Simulation summary

According to HSE06, HgMg2S3 (space group No. 8) has a calculated band gap of 2.1 eV.
According to r2SCAN, Na2MgHgF6 (space group No. 146) (-0.5% strain applied along the [1-100] axis) (remark: without LO-TO splitting) has a top optical phonon of 460 cm⁻¹.
At the r2SCAN level, CuAuSn8 (space group C222) shows a lowest optical phonon at the zone centre (negative if imaginary) of 35.64 cm⁻¹.
At the PET-OMAD-S (machine-learned potential) level, ZrTaSi (space group No. 139) shows a volume of 18 Å³ per atom.